First-principles data

Y3LuGaB3 (Cm, No. 8) by GGA-PBEsol (remark: doubtful: the cell and its end members may not have kept one structure) → ΔH_mix relative to Y3LuB4 (Cm) and Y3LuGa4 (Cm) 173.8 meV per atom
Y3LuGa2B2 (Cm) by GGA-PBEsol (remark: doubtful: the cell and its end members may not have kept one structure) → ΔH_mix relative to Y3LuB4 (Cm) and Y3LuGa4 (Cm) 195.4 meV per atom